Calculated properties

Zr2N2Te (space group Immm) by HSE06 → strong-absorption onset (α = 10 μm⁻¹) 3.165 eV, spectral reflectance at 589 nm 25.74 %, n(589 nm) 3.058, absorption index k at 589 nm 0.066, n(193 nm) 2.132, absorption index k at 193 nm 1.648
AgRhGeS4 (space group Imma) by HSE06 → strong-absorption onset (α = 10 μm⁻¹) 2.166 eV, spectral reflectance at 589 nm 36.20 %, n(589 nm) 3.982, absorption index k at 589 nm 0.380, n(193 nm) 2.097, absorption index k at 193 nm 1.687
AgAlS2 (space group Amm2) by r2SCAN → strong-absorption onset (α = 10 μm⁻¹) 3.134 eV, spectral reflectance at 589 nm 20.27 %, n(589 nm) 2.633, absorption index k at 589 nm 0.100, n(193 nm) 2.461, absorption index k at 193 nm 1.488 [observed: AgAlS2 (chalcopyrite, I-42d): refractive index = 2.3]
AuAlSnSe4 (space group I-4) by r2SCAN → strong-absorption onset (α = 10 μm⁻¹) 1.698 eV, spectral reflectance at 589 nm 24.87 %, n(589 nm) 2.664, absorption index k at 589 nm 0.871, n(193 nm) 2.169, absorption index k at 193 nm 1.708
Li2HfSSe2 (space group C2/m) by r2SCAN → strong-absorption onset (α = 10 μm⁻¹) 2.417 eV, spectral reflectance at 589 nm 25.99 %, n(589 nm) 3.064, absorption index k at 589 nm 0.204, n(193 nm) 2.097, absorption index k at 193 nm 1.802
Ag2HgSnS2Se2 (space group C2) by B3PW91 → strong-absorption onset (α = 10 μm⁻¹) 2.141 eV, spectral reflectance at 589 nm 24.69 %, n(589 nm) 2.895, absorption index k at 589 nm 0.454, n(193 nm) 2.172, absorption index k at 193 nm 1.271
Fr2NaLiSe2 (space group P-4m2), +3% [100] uniaxial strain, lateral dimensions fixed by sX-LDA → strong-absorption onset (α = 10 μm⁻¹) 3.323 eV, spectral reflectance at 589 nm 15.84 %, n(589 nm) 2.322, absorption index k at 589 nm 0.005, n(193 nm) 1.529, absorption index k at 193 nm 1.320
ScAl6GaN8 (space group P3m1), +3.6% uniaxial strain along [0001], other dimensions held by DD-RSH-CAM → strong-absorption onset (α = 10 μm⁻¹) 5.673 eV, spectral reflectance at 589 nm 11.96 %, n(589 nm) 2.057, absorption index k at 589 nm 0.000, n(193 nm) 2.514, absorption index k at 193 nm 0.351